r2SCAN ΔSCF run on amorphous phase of In-Ga-Zn-O with 1:4:1 cation stoichiometry, Ga atom (neighbours O at 1.81, 1.87, 1.93, 2.03 and 2.05 Å; nearest metal Ga at 2.88 Å; 2.51 Å from the defect) at interstitial H (charge +1; as a hydroxyl; nearest metals Ga at 2.5 Å, Ga at 2.5 Å, Ga at 2.8 Å, Ga at 2.8 Å and In at 3.0 Å) (remark: not checked against measurements; a learned potential made the glass; without the cell's charged background, about 0.2 eV higher per unit of positive charge) finished: Ga 2p core-level binding energy shift relative to the Ga average in the defect-free film = -0.20 eV
PBEsol on r2SCAN geometries run on pristine Ge(100) in the p(2×2) buckled-dimer reconstruction after an uptake of 7.8 F atoms nm⁻², recoil ejection of F from the surface, topmost F, bonded to 1 surface Ge atom, initial velocity along the outward normal, 1.28 nm² supercell, T = 0 K (remark: the same calculation in r2SCAN missed its lab check on differences between elements' cohesive energies) finished: energy cost of removing a neutral fluorine atom with all atomic positions fixed = 5.26 eV
HSE06+rVV10 on r2SCAN+rVV10 geometries run on one Re atom on free-standing monolayer 1H-WS2 with O in place of one S of the upper face (remark: the same calculation in r2SCAN+rVV10 missed its lab check) finished: relative energy of the permeation transition state (reference: isolated atom) = 1.03 eV, transition-state energy of through-layer migration, adatom on the pristine layer as reference = 1.86 eV
HISS run on fluorite calcium difluoride, lanthanum atom occupying a calcium lattice site, spin state with total moment 0 μB for defect charge -1 and 1 μB for defect charge -2 (remark: a lower electronic state was found; such values missed their lab check) finished: vertical defect-to-conduction-band transition energy, initial charge -2 = 1.43 eV, vertical emission energy for radiative hole capture at charge state -2 = 9.17 eV